DFT results

* SrScSb (I4/mmm), hafnium on the scandium site, 1 in 10: GAM (remark: doubtful: it includes the strain energy of another functional's geometry) substitution energy E$_{sub}$ 0.86 eV
* Mg$_{2}$Sc$_{2}$Au$_{2}$AgZn (P-4m2): r²SCAN a-axis length 4.694 Å, lattice parameter c 6.611 Å
* Zn7Ga3 (P-1), neutral Zn-on-Ga antisite (10-fold site), 30-atom cell: GGA-PBEsol average outward displacement of the defect's nearest neighbors -0.040 Å, maximum host-atom displacement Δr$_{max}$ 0.093 Å
* LiCu$_{2}$TaSe$_{4}$ (P-42m): LMBJ theoretical band gap 1.82 eV
* ordered ScSe$_{0.8}$S$_{0.2}$ (I4/m), neutral scandium-site vacancy (next to 2 S and 4 Se), 30-atom cell: r²SCAN (remark: doubtful: the average over energy may be far from the value at the Fermi level itself, and can even change the other way) electronic density of states near the Fermi level (within about 0.4 eV) 0.505 states/eV per atom
* In3Ga2P5 (Imm2), neutral Cu interstitial, 30-atom cell: HSE theoretical largest spacing between adjacent energy levels near the Fermi level 1.521 eV, theoretical energy of the lowest unoccupied state relative to the highest occupied state 0.000 eV
* Ag2CuSnSe4 (I-4): MACE-MPA-0 (machine-learned potential) (remark: without LO-TO splitting) highest-frequency Γ mode without LO–TO splitting 190 cm^-1
* Bi3Se3O (P63/m), neutral Se vacancy, 28-atom cell: vdW-DF3-opt2 electronic density of states near the Fermi level (within about 0.4 eV) 0.289 states/eV per atom
* ordered In$_{0.375}$Ga$_{0.625}$Se$_{0.625}$S$_{0.375}$ (P3m1), phosphorus on the selenium site (site 5 of 5), 1 in 15: PBEsol+D3(BJ) theoretical largest spacing between adjacent energy levels near the Fermi level 0.347 eV, theoretical energy of the lowest unoccupied state relative to the highest occupied state 0.000 eV
* ordered In$_{0.5}$Ga$_{0.5}$P (R-3m): HSE theoretical minimum vertical band gap 0.618 eV; vs measured: In0.5Ga0.5P (alloy, F-43m): band gap = 1.9 eV (298 K, direct, random alloy (disordered Ga/In))
* TiMo8 (C2/m), (100) surface, 12.0 Å film: r²SCAN electronic density of states near the Fermi level (within about 0.2 eV) 0.592 states/eV per atom
* Mg$_{2}$La$_{3}$Au$_{3}$Sn(010) slab (Amm2), 19.6 Å film: BEEF-vdW electronic density of states near the Fermi level (within about 0.2 eV) 0.773 states/eV per atom
* Mg$_{2}$Cr$_{2}$O$_{7}$, (110)-oriented film, about 15 Å thick (on the ordered crystal's own axes), with S for the outermost O: PBEsol+DMFT largest screened d-shell local moment in the paramagnetic phase 1.801 μB, largest unscreened (instantaneous) d-shell local moment 2.254 μB
* Hf2TaS4Te2 (P3m1): LDA electronic density of states near the Fermi level (within about 0.4 eV) 0.365 states/eV per atom
* ordered Rb$_{0.5}$K$_{0.5}$N$_{2}$ (C2/m): LDA (remark: doubtful: it includes the strain energy of another functional's geometry) ΔH$_{f}$ -0.39 eV atom⁻¹
* Ca2TiO4 (Fddd), neutral O vacancy, 28-atom cell: r²SCAN average outward displacement of the defect's nearest neighbors 0.095 Å, maximum host-atom displacement Δr$_{max}$ 0.170 Å